Simulation summary

Ga vacancy (V_Ga) near the heterojunction of pseudomorphic Al0.5Ga0.5N with GaN(0001), d = 3.6 Å from interface 1 into GaN, (0001) Ga-face of GaN abutting Al0.5Ga0.5N, NN: 4 N by HSE06 (remark: one site in one model; this method missed its lab check) -> vertical charge transition level above the GaN VBM (charge -2 → -3) 2.91 eV, lattice relaxation energy following the vertical -2 → -3 transition 0.70 eV, vertical charge transition level above the GaN VBM (charge -3 → -2) 1.68 eV, lattice relaxation energy following the vertical -3 → -2 transition 0.53 eV, mass-weighted displacement ΔQ between charge states -2 and -3 1.9 amu^½ Å